Computed values

[ωB97M-V//ωB97X-D3(BJ)] gas-phase dipolar dissociation e⁻ + Ta(SH) → Ta⁺ + SH⁻ + e⁻ (remark: not checked against measurements; a ground state's spin is unsure; an atom's spin-orbit lowering may be too small): thermochemical threshold at 0 K = 8.64 eV
[ωB97M-V//ωB97X-D3(BJ)] gas-phase electron–MoI5 collision process yielding the MoI4⁺ fragment ion, a neutral I atom and 2 free electrons (remark: not checked against measurements): thermochemical threshold at 0 K = 8.58 eV
[ωB97M-V//ωB97X-D3(BJ)] gas-phase dissociative electron attachment e⁻ + Mo(NtBu)2(NMe2)2 → Mo(NtBu)2(NMe2) + NMe2⁻ (remark: not checked against measurements): thermochemical threshold at 0 K = 2.63 eV
[r2SCAN-D4//ωB97X-D3(BJ)] gas-phase dissociative ionization e⁻ + RhCp(CO)(PF3) → RhCp(PF3)⁺ + CO + 2 e⁻ (remark: not checked against measurements): thermochemical threshold at 0 K = 9.45 eV
[ωB97M-V//ωB97X-D3(BJ)] the gas-phase ion-pair formation e⁻ + Os(OH)4 → Os(OH)3⁺ + OH⁻ + e⁻ (remark: not checked against measurements; a ground state's spin is unsure): thermochemical threshold at 0 K = 9.27 eV
[PBE0-D3(BJ)//ωB97X-D3(BJ)] dissociative attachment (e + MnS → Mn + S⁻, gas phase) (remark: not checked against measurements): thermochemical threshold at 0 K = 1.16 eV
[PBE0-D3(BJ)//ωB97X-D3(BJ)] dissociative electron attachment to gas-phase GeFI yielding GeF⁻ + I (remark: not checked against measurements): thermochemical threshold at 0 K = 1.89 eV
[PBE0-D3(BJ)//ωB97X-D3(BJ)] reaction PH(NH2)(g) + e⁻ → PH(g) + NH2⁺(g) + 2e⁻ (remark: not checked against measurements; a structure keeps a stray imaginary mode): thermochemical threshold at 0 K = 14.38 eV
[r2SCAN-D4//ωB97X-D3(BJ)] gas-phase ion-pair process e⁻ + W(NH2)2 → W(NH2)⁺ + NH2⁻ + e⁻ (remark: not checked against measurements; a ground state's spin is unsure): thermochemical threshold at 0 K = 10.15 eV
[B2GP-PLYP-D3(BJ)//ωB97X-D3(BJ)] dissociative ionization of gaseous Si(SH)4 to Si(SH)3⁺ + SH + 2e⁻ by electron impact (remark: not checked against measurements): thermochemical threshold at 0 K = 10.27 eV
[B2GP-PLYP-D3(BJ)//ωB97X-D3(BJ)] gas-phase dissociative ionization e⁻ + AlMe2(SMe) → AlMe(SMe) + CH3⁺ + 2 e⁻ (remark: not checked against measurements): thermochemical threshold at 0 K = 13.18 eV
[PBE0-D3(BJ)//ωB97X-D3(BJ)] gas-phase electron-impact dissociative ionization Ni(allyl) + e⁻ → Ni⁺ + allyl + 2e⁻ (remark: not checked against measurements): thermochemical threshold at 0 K = 9.67 eV
[PBE0-D3(BJ)//ωB97X-D3(BJ)] the gas-phase ion-pair formation e⁻ + InH2(NEt2) → InH(NEt2)⁺ + H⁻ + e⁻ (remark: not checked against measurements): thermochemical threshold at 0 K = 8.30 eV
[ωB97M-V//ωB97X-D3(BJ)] gas-phase dissociative ionization e⁻ + SiH(NEt2)2 → Si(NEt2)2⁺ + H + 2 e⁻ (remark: not checked against measurements): thermochemical threshold at 0 K = 8.97 eV
[PBE0-D3(BJ)//ωB97X-D3(BJ)] gas-phase ion-pair formation e⁻ + S(OH)(OiPr) → S(OiPr)⁺ + OH⁻ + e⁻ (remark: not checked against measurements): thermochemical threshold at 0 K = 9.80 eV
[B2GP-PLYP-D3(BJ)//ωB97X-D3(BJ)] gas-phase dissociative ionization e⁻ + InMe2(StBu) → InMe2⁺ + StBu + 2 e⁻ (remark: not checked against measurements): thermochemical threshold at 0 K = 9.01 eV
[B2GP-PLYP-D3(BJ)//ωB97X-D3(BJ)] gas-phase reaction e + PH(NH2) → P(NH2) + H⁺ + 2e (remark: not checked against measurements; a structure keeps a stray imaginary mode; a ground state's spin is unsure): thermochemical threshold at 0 K = 16.73 eV
[ωB97M-V//ωB97X-D3(BJ)] dissociative electron attachment to gas-phase TiCl(OH)3 yielding Cl⁻ and Ti(OH)3 (remark: not checked against measurements): thermochemical threshold at 0 K = 0.48 eV
[B2GP-PLYP-D3(BJ)//ωB97X-D3(BJ)] the gas-phase ion-pair formation e⁻ + B(OMe)3 → B(OMe)2⁺ + OCH3⁻ + e⁻ (remark: not checked against measurements): thermochemical threshold at 0 K = 10.15 eV
[ωB97M-V//ωB97X-D3(BJ)] the gas-phase dissociative ionization e⁻ + TaO(NH2) → Ta(NH2)⁺ + O + 2 e⁻ (remark: not checked against measurements; spin-contaminated; a ground state's spin is unsure): thermochemical threshold at 0 K = 14.86 eV
[ωB97M-V//ωB97X-D3(BJ)] gas-phase reaction e + RuO2F2 → RuOF2 + O⁺ + 2e (remark: not checked against measurements): thermochemical threshold at 0 K = 17.00 eV
[PBE0-D3(BJ)//ωB97X-D3(BJ)] gas-phase dissociative electron attachment e⁻ + GeCp(OH) → Ge(OH) + Cp⁻ (remark: not checked against measurements): thermochemical threshold at 0 K = 1.09 eV
[B2GP-PLYP-D3(BJ)//ωB97X-D3(BJ)] polar dissociation of an isolated PtOBr2 molecule to PtOBr⁺ and Br⁻ by electron impact (remark: not checked against measurements; a ground state's spin is unsure): thermochemical threshold at 0 K = 8.72 eV
[r2SCAN-D4//ωB97X-D3(BJ)] gas-phase reaction e + PS2 → PS + S⁺ + 2e (remark: not checked against measurements): thermochemical threshold at 0 K = 13.89 eV
[B2GP-PLYP-D3(BJ)//ωB97X-D3(BJ)] gas-phase DEA pathway from SnF2(OH) to the fragment anion OH⁻ and its neutral counterpart SnF2 (remark: not checked against measurements): thermochemical threshold at 0 K = -0.23 eV
[B2GP-PLYP-D3(BJ)//ωB97X-D3(BJ)] gas-phase dissociative ionization e⁻ + BEt2Cl → BEtCl⁺ + C2H5 + 2 e⁻ (remark: not checked against measurements): thermochemical threshold at 0 K = 10.77 eV
[r2SCAN-D4//ωB97X-D3(BJ)] dissociative electron capture by Zn(NCO) to form Zn + NCO⁻ in the gas phase (remark: not checked against measurements): thermochemical threshold at 0 K = -1.31 eV
[r2SCAN-D4//ωB97X-D3(BJ)] polar dissociation of an isolated GaF3 molecule to GaF2⁺ and F⁻ by electron impact (remark: not checked against measurements): thermochemical threshold at 0 K = 11.13 eV
[CCSD(T)//ωB97X-D3(BJ)] the gas-phase ion-pair formation e⁻ + ClF2 → ClF⁺ + F⁻ + e⁻ (remark: not checked against measurements): thermochemical threshold at 0 K = 9.83 eV
[r2SCAN-D4//ωB97X-D3(BJ)] gas-phase reaction e + W(CF3)F5 → W(CF3)F4 + F⁺ + 2e (remark: not checked against measurements): thermochemical threshold at 0 K = 22.28 eV
[ωB97M-V//ωB97X-D3(BJ)] the gas-phase dissociative electron attachment e⁻ + ZnEt(CF3) → Zn(CF3) + C2H5⁻ (remark: not checked against measurements): thermochemical threshold at 0 K = 3.16 eV
[r2SCAN-D4//ωB97X-D3(BJ)] gas-phase dissociative ionization e⁻ + Nb(NtBu)Cl → Nb(NtBu) + Cl⁺ + 2 e⁻ (remark: not checked against measurements): thermochemical threshold at 0 K = 17.76 eV